Task: estimate the vdW-DF-C09 result for ClLuSe (#216).
Answer: bulk modulus 73 GPa

Q: What does GGA-PBEsol give for Ag2CuIr3Sc6 (#71)?
A: The volume is 17.1 Å³ per atom.

Q: What does GGA-PBEsol give for Hg3MgS2Te2 (#6) (biaxially strained by -0.8% in the (001) plane) (remark: without LO-TO splitting)?
A: The highest zone-center phonon frequency is 343 cm⁻¹.

Q: What does HSE give for HfRu2Ti (#123) (in the HfRu2In lattice)?
A: The density of states within about 0.2 eV of the Fermi level is 0.147 states/eV per atom.

Task: estimate the rev-vdW-DF2 result for HfSeH2 (R-3m) (-2% biaxial strain in the (0001) plane).
Answer: volume 12.3 Å³ per atom

Task: estimate the r2SCAN+rVV10 result for Al2Mg2SeTe4 (#164) (-1% [1-100] uniaxial strain).
Answer: calculated band gap 1.06 eV

Q: What does r²SCAN give for AlSiCN (P3m1)?
A: The calculated smallest direct gap is 4.778 eV.

Q: What does r²SCAN give for Ag2In2SSe4Zn (#8) (remark: without LO-TO splitting)?
A: The highest zone-center phonon frequency is 328 cm⁻¹.

Q: What does r²SCAN give for Pd4Ti (#87) (in the CrPd4 lattice)?
A: The density of states within about 0.2 eV of the Fermi level is 0.956 states/eV per atom.

Task: estimate the GGA-PBEsol result for Ag2Br4Zn (#82) (in the Ag2ZnCl4 lattice).
Answer: calculated band gap 1.76 eV

Q: What does LAK give for NbTi3 (#139) (remark: doubtful: it includes the strain energy of another functional's geometry)?
A: The formation energy is 0.11 eV per atom.

Q: What does PET-OMat-S (machine-learned potential) give for Al2MoZn (#119) (remark: without LO-TO splitting)?
A: The highest zone-center phonon frequency is 344 cm⁻¹.

Q: What does DFT-LDA give for Ca2GeS3 (#164) (remark: doubtful: it includes the strain energy of another functional's geometry)?
A: The formation energy is -1.64 eV per atom.

Q: What does r²SCAN give for As2CaSn (#122) (remark: doubtful)?
A: The mean electronic relative permittivity is 9.201 and the long-wavelength refractive index (mean over directions) is 3.033.

Task: estimate the r²SCAN result for La2PtAg (P4/mmm) (on the lattice of Y2PtAg).
Answer: density of states within about 0.2 eV of the Fermi level 0.892 states/eV per atom, mean Fermi velocity 4.589 10⁵ m/s, Drude plasma energy (mean over directions) 5.869 eV, Drude plasma energy (in the basal plane) 6.106 eV, Drude plasma energy (along c) 5.362 eV and resistivity times mean free path, ρλ (mean over directions) 8.285 10⁻¹⁶ Ω m²

Task: estimate the r²SCAN result for Mo2W (#69) (in the NbMo2 lattice) (remark: without LO-TO splitting).
Answer: highest zone-center phonon frequency 225 cm⁻¹

Q: What does DD-r2SCANH give for FrI2K (#166) (biaxially strained by -1.5% in the (0001) plane)?
A: The calculated band gap is 6.16 eV.

Q: What does AM05 give for AgHf2Pd3 (#99)?
A: The density of states within about 0.4 eV of the Fermi level is 0.411 states/eV per atom.

Task: estimate the r²SCAN result for Br2ClF4ILi4 (#38) (remark: without LO-TO splitting).
Answer: highest zone-center phonon frequency 481 cm⁻¹

Q: What does GGA-PBEsol give for Al2SSeTe (Cm)?
A: The transverse speed of sound in a polycrystal is 2.177 km/s and the elastic Debye temperature is 243.0 K.

Task: estimate the PET-MAD-S 1.6 (machine-learned potential) result for Hg6S2SeTe3 (#8).
Answer: volume 31.3 Å³ per atom

Task: estimate the MS-B86bl result for CaGeO5Zr (#15) (biaxially strained by +1.6% in the (001) plane).
Answer: calculated band gap 4.17 eV

Task: estimate the HSE result for HgO3Sr2 (#166).
Answer: calculated smallest direct gap 3.885 eV

Q: What does GGA-PBEsol give for AsBaO6Rh (#149)?
A: The lowest optical phonon at the zone centre (negative if imaginary) is 89.97 cm⁻¹.